Task: estimate the HSE result for Co at an interstitial site in rutile GeO₂ in P4₂/mnm (remark: a lower state may be missing; less sure for a partly filled d or f shell; the host's gap may be too narrow; this method missed its lab check).
Answer: (3+/2+) CTL above the VBM 1.45 eV, (3+/2+) CTL below the CBM 2.33 eV, (2+/+) CTL above the VBM 2.99 eV and (2+/+) CTL below the CBM 0.79 eV

Task: estimate the r²SCAN result for an O atom (bonded to 3 In and 1 Zn; to 3 In without the defect; 3.67 Å from the defect) at interstitial H (charge +1; as a hydroxyl; nearest metals Zn at 2.5 Å, Zn at 2.5 Å, Zn at 2.6 Å, In at 2.7 Å and In at 3.2 Å) in amorphous InGaZnO_x (In/Ga/Zn molar ratio 2/1/3) (remark: such values missed their lab check; a learned potential made the glass; includes a lasting rearrangement of the glass).
Answer: C_Q(¹⁷O) 1.17 MHz and quadrupolar asymmetry 0.56

Q: What does r²SCAN give for C on As's site next to a vacancy of As in zinc-blende AlAs in F-43m (charge 0, Cs symmetry, local vibrational mode: the 9th highest of 11 found about its light atoms, mostly of atoms other than the defect's C, in a phonon gap) (remark: its lab check passed, but had no case like this; the defect has a further local mode, which wasn't calculated)?
A: The harmonic vibrational frequency is 265 cm^-1 and the harmonic vibrational wavenumber after ¹²C → ¹³C isotopic substitution of the defect's C is 264 cm^-1.

Task: estimate the HSE06 on r2SCAN geometries result for a Ga atom (bonded to 4 O; 3.98 Å from the defect) at an O vacancy holding one H (charge -1; as H on metal; the missing O was bonded to 3 Ga; nearest metals Ga at 1.7 Å, Ga at 1.8 Å, Ga at 2.2 Å, Zn at 2.9 Å and Ga at 3.1 Å) in amorphous Ga-Zn oxide (Ga:Zn = 2:1) (remark: such values missed their lab check; a learned potential made the glass; metals trap two of the electrons).
Answer: ⁷¹Ga QCC (C_Q) 15.9 MHz

Task: estimate the r2SCAN on r2SCAN+rVV10 geometries result for a surface N atom (bonded to 3 H and Hf; donating an H bond to O; 0.9 Å above the adsorbate-free surface's top heavy atom) beside reacted HCOOH (split into CHO2 (on Hf) and H (on N)) on aminated monoclinic HfO2(001), with 3.8 bridging NH2 and 3.8 bridging OH per nm² (coverage 0.95 per nm²) (remark: the surface is metastable, as it has a lower form; other products may be lower).
Answer: Bader charge on N in the ground state -1.28 e and Bader charge of N with the core hole (hole charge included) -1.30 e

Q: What does HSE06-D3//r2SCAN+rVV10 give for EtSH adsorbed on Ge(111), with one Cl on each top Ge atom (coverage 0.80 × 10¹⁴ cm⁻², molecular state) (remark: not checked against measurements)?
A: The Ead (negative values indicate attraction to the surface) is -0.29 eV.

Q: What does rev-vdW-DF2 give for the band of the Ru-C stretch of CH bonded to two C and Ru (mixed with the skeletal bend at CH bonded to two C and Ru; one mode per cell) at the reacting site after the step Si-H* + Ru(EtCp)(dmpd) → Si-Ru(EtCp)* + Hdmpd (dmpd = 2,4-dimethylpentadienyl) on H/Si(100)-(2×1) at 1 ML coverage (one H on each dimerized Si) (cell area 1.2 nm²) (remark: the product may have lower forms)?
A: The harmonic frequency is 408 cm^-1.

Q: What does r2SCAN+rVV10 give for strontium-doped Hf₀.₅Zr₀.₅O₂, antipolar orthorhombic phase (Pbca), 6.25% of cation sites doped, 3.12% of oxygen sites vacant as compensation (on a (001) polar-phase template at 0% epitaxial strain, in its own energetically favored orientation, one Hf₁₅Zr₁₅Sr₂O₆₂ quasirandom configuration)?
A: The cell volume normalized per cation site is 33.95 Å³ and the σ∥ (mean in-plane stress, tensile positive) is 1.5 GPa.